When the reaction [Y(C5H7O2)(H2O)6]²⁺ ⇌ [Y(C5H7O2)(OH)(H2O)5]⁺ + H⁺ in aqueous solution (ligand, in any protonation state: acetylacetonate) is calculated with PBE0-D3(BJ)/SMD//B3LYP-D4 with no outer waters and a literature proton hydration energy (remark: the same calculation in ωB97M-V/SMD missed its lab check; the method's mean absolute error on like measurements is 4.1 log units), the dissociation constant (pKa, 25 °C) is 11.3. We ran r²SCAN on an H atom (neighbours Zn at 1.64 Å (which has 3 O), In at 1.91 Å (4 O); nearest O at 2.90 and 2.96 Å) at an O vacancy holding one H (charge 0; as H on metal; the missing O was bonded to 1 In and 2 Zn; nearest metals Zn at 1.6 Å, In at 2.1 Å, Zn at 2.3 Å, In at 2.9 Å and Zn at 3.4 Å) in amorphous In-Zn-O with In:Zn = 1:1 (remark: not checked against measurements; a learned potential made the glass; this form is never the stable one in HSE06) and found that its ¹H isotropic hyperfine coupling constant is 44.4 MHz, its smallest-magnitude eigenvalue of the ¹H hyperfine matrix is 40.9 MHz, its ¹H hyperfine coupling tensor principal component (intermediate in magnitude) is 41.2 MHz and its largest-magnitude principal value of the ¹H hyperfine tensor is 51.0 MHz. When an ordered monolayer of the thiol C4H10S (R-SH → RS* + H*, R = butyl, H* on a surface anion) on adsorbate-free hexagonal-phase La2O3(0001) (3.74 molecules per nm², 2 per cell) is calculated with optB88-vdW on rev-vdW-DF2 geometries (remark: not checked against measurements; includes a rearrangement of the surface), the reaction energy per molecule relative to the uncoated surface and gas-phase molecules (negative = favorable) is -1.79 eV. We ran PBEsol on HSE06 geometries on the Ca–Cd complex (Ca_Ga–Cd_Ga) in hexagonal GaN (charge +1, spin 3/2, about C1 symmetry, nucleus: N with 2 Ga at 1.91 Å, 1 Cd at 2.16 Å and 1 Ca at 2.25 Å, 3.83 Å from the atom with the most spin) (remark: a state with opposed spins is lower; the ground state is unsure) and found that its isotropic hyperfine parameter A_iso of ¹⁴N is 4.46 MHz, its axial part b of the ¹⁴N hyperfine interaction (A∥ = a_iso + 2b) is 5.90 MHz, its e²Qq/h (¹⁴N) is 1.90 MHz and its atomic spin population (Voronoi partitioning) is 0.503 electrons. We ran rev-vdW-DF2 on the reaction AlCl3* → AlCl2* + Cl* on Ir(111) precovered with 4.8 AlCl per nm² (1.03 nm² cell) (remark: this method missed its lab check on clean surfaces' barriers) and found that its transition-state energy relative to the separately adsorbed products is 0.26 eV, its E_a,app (from the gas-phase reactant) is -1.76 eV and its ΔΔE_TS (covered − clean, each vs. gas phase) is -0.01 eV. When In–N bond cleavage in InCl2(H2O)-NHIn(OH)2(H2O) (a cluster model of InN) by H3PO4 in aqueous solution (3 further explicit waters, etchant at 1 mol/L, a path on which the metal first binds the new group) is calculated with LC-ωPBE-D3(BJ)/SMD//B3LYP-D4 (remark: this method missed its lab check; the change with temperature is unreliable; the metal has fewer neighbors than in many solids, so may react far more easily than its film; the metal may hold too few waters; ωB97M-V's barriers on metals are below measured ones; forms with a further bridge, which can be much lower, were left out), the log10 of the reaction rate per bond in 1/s from the Eyring equation at 80 °C with 1 M etchant is 2.2 and the log10 of the reaction rate per bond in 1/s from the Eyring equation at 160 °C with 1 M etchant is 4.2. We ran r²SCAN+rVV10 on the reaction B(CH3)3(g) → B(CH3)2* + CH3* (dissociative adsorption; the two halves go to the two atoms of one dimer) at whichever two nearby dimer atoms give the lowest path (bare Si and bare Si) on clean silicon (001) surface with the 2×1 reconstruction (2.36 nm² cell) (remark: this method missed its lab check on barriers) and found that its reaction barrier with respect to the adsorbed initial state is 0.19 eV, its ΔE_TS (vs. separated reactants) is -0.42 eV, its reverse activation barrier E_a,r is 1.75 eV and its overall reaction barrier, taken as the largest uphill energy difference from any earlier to any later state is 0.19 eV. When vanadium (V, which isn't a vacancy) on C's site in C (space group Fd-3m) (charge -1, spin 1, about Td symmetry) is calculated with PBEsol on HSE06 geometries, the net unpaired spin on all carbon atoms combined is 0.47 electrons and the net unpaired spin on all vanadium atoms combined is 1.53 electrons. When O-vacancy defect in a-In-Ga-Zn-O of metal composition In:Ga:Zn = 2:1:2 (atomic) (161-atom sample no. 1, Fermi level at the conduction band minimum, against ½O2) is calculated with DD-PBE0 (remark: a learned potential made the glass; not checked against measurements), the E_form (q = +2, most stable site) is 2.02 eV. We ran HSE06 on r²SCAN geometries on an H atom (of a hydroxyl; nearest O at 0.974 and 2.19 Å; its O has Zn at 2.01 Å (which has 4 O), Zn at 2.10 Å (5 O), Zn at 2.11 Å (4 O)) at interstitial H (charge -1; as a hydroxyl; nearest metals Zn at 2.4 Å, Zn at 2.4 Å, Zn at 2.6 Å, Zn at 2.8 Å and In at 2.9 Å) in amorphous In-Zn-O with In:Zn = 1:5 (remark: such values missed their lab check, which had only other elements; a learned potential made the glass; it may ionize in a larger cell; metals trap two of the electrons, and in HSE06 such forms are almost never as stable as charge +1) and found that its C_Q (e²qQ/h) of ²H is 0.276 MHz and its η_Q is 0.02. We ran optB88-vdW//rev-vdW-DF2 on the reaction Al(C2H5)Cl2* → AlCl2* + C2H5* on Al/Ru-terminated RuAl(110) (remark: this method puts whole depositions too far uphill) and found that its surface reaction energy ΔE, each adsorbate in its own cell is 0.20 eV. We ran HSE on Ge-site Hg (Hg_Ge) in rutile GeO2 (space group P42/mnm, No. 136) (charge -1, spin 1/2, about D2h symmetry, nucleus: Ge with 6 O at 1.83 to 1.94 Å, 2.93 Å from the atom with the most spin, mean of 2 alike) (remark: the isotropic part lacks core polarization) and found that its isotropic component of the germanium-73 hyperfine tensor is 9.24 MHz and its anisotropic ⁷³Ge hyperfine coupling constant b (A∥ = a + 2b) is -0.16 MHz. We ran PBEsol on HSE06 geometries on the Si–Zr complex (Si_Al–Zr_Al) in 2H-AlN (charge 0, spin 1, about C1 symmetry, nucleus: Zr with 5 N at 2.12 to 2.67 Å, part of the defect and with the most spin) (remark: hardly checked against measurements for such a metal; much of the isotropic part may be the PAW potential's error; the isotropic part is numerically unsure by about 3 MHz; the orbital term is left out, and may be large; the isotropic part lacks core polarization) and found that its a_iso(⁹¹Zr) is 47.5 MHz. We ran transition-state theory with Eckart tunneling on r²SCAN-D4//ωB97X-D3(BJ) on the gas-phase ligand exchange VOCl3 + SiH3N(CH3)2 → VO(N(CH3)2)Cl2 + SiH3Cl (remark: not checked against measurements) and found that its log10 k_HPL at 100 °C (k in cm³/molecule/s) is -19.7, its log10 k_HPL at 200 °C (k in cm³/molecule/s) is -18.9, its log10 k_HPL at 300 °C (k in cm³/molecule/s) is -18.4 and its log10 k_HPL at 400 °C (k in cm³/molecule/s) is -18.0. We ran ωB97M-V//ωB97X-D3(BJ) on gaseous P(NH2)(OtBu)2 (name: aminobis(tert-butoxy)phosphine) (remark: not checked against measurements) and found that its ionization energy without geometry relaxation is 8.36 eV and its adiabatic ionisation potential (AIP) is 7.35 eV. When the reaction CHCN* → CHC* + N* on Al/Cu-terminated θ-CuAl2(101) is calculated with r²SCAN+rVV10//rev-vdW-DF2 (remark: the same calculation in rev-vdW-DF2 missed its lab check; the surface itself rearranges), the activation energy from the adsorbed reactant is 1.30 eV. We ran r²SCAN+rVV10 on zinc blende AlN co-doped with 8.33% Li and 16.7% Si on the cation sites (stress-free, one quasi-random Al36Si8Li4N48 cell) and found that its crystal volume per cation-sublattice site is 20.44 Å3. We ran CCSD(T)//ωB97X-D3(BJ) on gaseous Ag(dmae) (name: (2-dimethylaminoethoxo)silver) (remark: not checked against measurements) and found that its ionization energy without geometry relaxation is 7.62 eV, its VEA is 0.63 eV, its EA_ad (rearranged anion structure) is 0.90 eV and its vertical detachment energy (VDE) of the structurally rearranged anion is 1.50 eV. We ran r²SCAN+rVV10 on Ta at the Rh(111)/bilayer graphene coincidence interface (one solute atom per 0.81 nm², matched at 13:16 surface cells, rotated by 13.9°, graphene strained by -1.6% and -1.6%) (remark: not checked against measurements; an idealized interface, with no sites tried inside the graphene) and found that its minimum segregation energy over all sites, relative to a substitutional site in bulk Rh (negative if bound) is -0.48 eV. We ran RPBE//r²SCAN+rVV10 on 3.1 O per nm² adsorbed on Ge(100)-(2×1) with both atoms of every dimer singly capped by Cl (1.28 nm² cell) (remark: a rebuilt layer, which a real surface needn't reach; r2SCAN+rVV10 missed its lab check on level shifts) and found that its ΔE_vac vs. the unmodified surface (referenced to the potential deep in the slab) is 0.09 eV. When Si-site Tc (Tc_Si) in β-Si3N4 (net spin 1 μB at charge 0 and 0 μB at charge -1) is calculated with HSE (remark: such values missed their lab check), the full width at half maximum of the emission band at 0 K for electron capture at charge 0 is 0.51 eV and the luminescence band width at 0 K for capture of a hole by the defect with charge -1 is 0.51 eV. When an O vacancy with added NH near the interface of SiO2 on the polar faces of 4H-SiC (0.7 Å into the amorphous SiO2 from interface 2, the C face, (000-1), of 4H-SiC against SiO2) is calculated with r²SCAN (remark: one site in one model; not checked against measurements), the free-radical NH binding energy (positive for binding), total charge +1 unchanged is 5.95 eV, the free-radical NH binding energy (positive for binding), total charge 0 unchanged is 4.96 eV, the binding energy (positive if bound) relative to a free NH radical (Fermi level at the VBM of 4H-SiC) is 5.02 eV, the binding energy (positive if bound) relative to a free NH radical (Fermi level at mid-gap of 4H-SiC) is 4.96 eV and the binding energy (positive if bound) relative to a free NH radical (Fermi level at the CBM of 4H-SiC) is 4.96 eV. We ran optB88-vdW//rev-vdW-DF2 on the reaction Ni(dmap)2* → Ni(CH3N(CH3)CH2C(CH3)O)(dmap)* + H* on Al/Ni-terminated NiAl(110) precovered with 4.9 Al(CH3) per nm² (1.64 nm² cell, dmap: 1-dimethylamino-2-propoxide) (remark: the same calculation in rev-vdW-DF2 missed its lab check on clean surfaces' barriers; the layer rearranges into a higher form than its reference, and a lower one may exist; an adsorbed state may be short-lived; the barrier may be too high, as the path starts above the reactants' lowest state) and found that its activation energy from the adsorbed reactant is 1.30 eV. We ran HSE on an interstitial Ta atom (Ta_i) in cubic GaAs (in its lowest form at each charge) and found that its relaxation volume ΔV_rel of the 0 charge state is 12.1 Å3, its formation energy sensitivity to equibiaxial tensile strain in the (001) plane for the defect with charge 0, ∂E_form/∂ε is -63 meV/%, its dE_f/dε for uniaxial stress ∥ [110] (ε > 0 in tension, q = 0, min. over orientations) is -47 meV/% and its strain derivative of the defect formation energy for uniaxial stress along [110] (tensile strain positive), charge state 0, maximum over defect orientations is -14 meV/%. We ran transition-state theory on RPBE//r²SCAN+rVV10 on the etch step (*O)3Si(NH2) + H2O(g) → (*O)2Si(NH2)(OH) + *OH (H2O breaking the Si-O back bond) on α-cristobalite SiO2(101) with 4.9 single silanols per nm² (1.63 nm² cell) (remark: r2SCAN+rVV10 missed its lab check on barriers) and found that its log base 10 of the per-second reaction rate constant of the adsorbed species at 25 °C is -20.2, its log base 10 of the per-second reaction rate constant of the adsorbed species at 250 °C is -6.2 and its log base 10 of the per-second reaction rate constant of the adsorbed species at 600 °C is 1.2. When gaseous BiF4 (name: bismuth tetrafluoride) is calculated with binary-encounter-Bethe (BEB) theory on G0W0 levels//ωB97X-D3(BJ) (remark: not checked against measurements), the k_iz (Maxwellian, T_e = 2 eV) is 3.3e-17 m³/s, the k_iz (Maxwellian, T_e = 3 eV) is 4.9e-16 m³/s, the k_iz (Maxwellian, T_e = 5 eV) is 5.2e-15 m³/s and the k_iz (Maxwellian, T_e = 10 eV) is 3.8e-14 m³/s. When a shorted capacitor of polar (Pca21) Hf0.5Zr0.5O2 (001) between Ti-ended TiN(111) electrodes (8 cation planes thick, ordered alloy, rock-salt TiN strained to fit the film, abrupt single-domain model, polarization counted from cubic fluorite, with Pt in place of the metal of the electrode's first plane at its top interface, polarized away from the top interface) is calculated with TASK on r²SCAN+rVV10 geometries (remark: not checked against measurements; an electrode reconstructed; the film became distorted at an interface; the reference film became distorted at an interface), the ΔΦ_Bn at the top interface vs. the unmodified interface is 1.88 eV. We ran optB88-vdW//rev-vdW-DF2 on the reaction AlH(CH3)2* → Al(CH3)2* + H* on Al-terminated γ-TiAl(110) precovered with 7.3 I per nm² (1.37 nm² cell) (remark: the same calculation in rev-vdW-DF2 missed its lab check on clean surfaces' barriers; the layer has a lower arrangement that the search missed; the surface itself rearranges; counts from the reactant's rearranged layer; the search may have missed a lower arrangement of the layer; may include a further rebuilding of the surface; the barrier may be too low, as DFT didn't follow the whole path; it binds differently on the clean surface) and found that its ΔΔE_TS (covered − clean, each vs. gas phase) is 0.71 eV. When Ta diffusion along the (21-31) twin boundary in hcp Ru is calculated with RPBE (remark: the same calculation in r2SCAN missed its lab check), the Q ∥ [-12-1-3] (incl. any defect formation) is 3.12 eV and the activation energy including any defect formation (in the plane, perpendicular to [-12-1-3]) is 3.12 eV. We ran r²SCAN on an O atom (bonded to 1 In and 2 Ga; 2.64 Å from the defect) at an O vacancy holding one H (charge -1; as H on metal; the missing O was bonded to 1 In, 1 Ga and 2 Zn; nearest metals Ga at 2.0 Å, Zn at 2.1 Å, Zn at 2.1 Å, In at 2.5 Å and Ga at 3.3 Å) in amorphous In-Ga-Zn oxide (In:Ga:Zn = 3:1:2) (remark: not checked against measurements; a learned potential made the glass; it may ionize in a larger cell; metals trap two of the electrons, and in HSE06 such forms are almost never as stable as charge +1; without the cell's charged background, about 0.2 eV higher per unit of positive charge; with the core hole its sign may differ) and found that its initial-state O 1s core-level binding energy shift relative to the O average in the defect-free film is -0.04 eV and its initial-state O 1s core-level binding energy shift relative to the same atom in the defect-free structure is -0.14 eV. We ran B3LYP-D4/C-PCM on the aqueous cleavage of the Si-Si bond of SiH(OSiH3)2-SiH3 (a cluster model of silicon's native oxide) by F⁻ with NH4⁺ (3 further explicit waters, etchant at 1 mol/L, its parts already together, associative path) (remark: this method missed its lab check; B3LYP-D4 and ωB97M-V disagree, so the saddle may be misplaced) and found that its Gibbs free energy at 25 °C of the upper point relative to the lower point (points taken from the ωB97M-V barrier) is 87.0 kJ/mol. When gaseous SbMe2(NEt2) (name: (diethylamido)dimethylantimony) is calculated with ωB97M-V//ωB97X-D3(BJ), the proportion of N 2p character in the vertically ionised molecular orbital is 71 %, the proportion of C 2p character in the vertically ionised molecular orbital is 16 %, the proportion of H 1s character in the vertically ionised molecular orbital is 8 % and the r_rms of the orbital vacated on vertical ionisation is 1.7 Å.